DFT results

At the DFT (r2SCAN) level, P in place of Si at the interface of SiO2 on Si(110), abrupt model (1.59×10¹⁴ per cm²) (remark: a nearly equal site gives another shift; energies inside the oxide are probably several eV too high; an idealized interface; this method failed its lab check) shows a substitutional impurity energy in the bulk of the silicon, referenced to the principal interfacial site of 0.00 eV, a ΔE vs. main interface site (Si site, atomic layer 5 of Si) of 0.03 eV, a ΔE (substituting for Si in Si atomic layer 3, relative to the main interface site) of 0.08 eV, an energy at the substitutional site in the second Si atomic layer relative to the main interface site of 0.00 eV, an energy change on moving the impurity from the main interface site to a substitutional site in the first silicon atomic layer of 0.81 eV and an energy at the Si site in bulk SiO2 relative to the main interface site of 4.63 eV.
According to DFT (r2SCAN), ScGa3 on top of GaN(10-10) has a γ_int of 0.37 J/m^2.
According to r2SCAN+rVV10 with HSE06 band edges, β-BeO2H2(001)/tetragonal TeO2(101) has a barrier height for holes going from BeO2H2 to TeO2 of -1.32 eV and a barrier height for electrons going from TeO2 to BeO2H2 of 2.16 eV.
According to DFT (r2SCAN), Mg on GaP(001) has a γ_int of 0.00 J/m^2.
According to r2SCAN+rVV10, a Cu(111) coating on MoSi2(101) (molybdenum disilicide type) has a work of separation W_sep of 3.43 J/m^2, a W_adh (upper limit 2 × metal surface energy) of 3.43 J/m^2, a contact angle (CA) of 32 degrees and a metal–substrate distance of 1.81 Å.
At the DFT (r2SCAN) level, α-FeSi2 on top of Si(001), with Zr segregation shows a γ_int of 0.76 J/m^2.
According to r2SCAN+rVV10, orthorhombic HfSi(210) grown on rhombohedral Ga2O3(01-12) has a minimum atom–atom distance between film and substrate of 2.15 Å and an interface dipole (ID) of 0.36 eV.
According to DFT (r2SCAN), the crystalline Nb3HfC4/HfSiO4 interface, with 4.5 interfacial O atoms per nm² (remark: a learned potential made the glass) has a Φm of the separated electrode of 4.835 eV.
According to r2SCAN+rVV10, Au(111) on Sc-ended ScB2(11−21) (aluminium diboride structure) has a work of separation W_sep of 2.75 J/m^2, a W_adh (upper limit 2 × metal surface energy) of 2.45 J/m^2, a contact angle (CA) of 0 degrees and a metal–substrate distance of 1.65 Å.
According to r2SCAN+rVV10, orthorhombic Sr2SnS4(010) grown on cubic Ge(110) has a work of separation W_sep of 0.92 J/m^2, a minimum atom–atom distance between film and substrate of 2.28 Å and an interface dipole (ID) of -1.11 eV.
At the r2SCAN+rVV10 level, a Ta(110) coating on TiO2(110) (brookite structure) (remark: this method failed a lab check: a work of adhesion's change between two substrates) shows a work of separation W_sep of 2.61 J/m^2, a W_adh (upper limit 2 × metal surface energy) of 2.61 J/m^2 and a contact angle (CA) of 95 degrees.
According to DFT (r2SCAN), amorphous Tm2O3 on SiGe (remark: a learned potential made the glass; this method failed its lab check) has a gate dielectric density of 8.942 g/cm^3 and an ε_inf (insulator) of 3.737.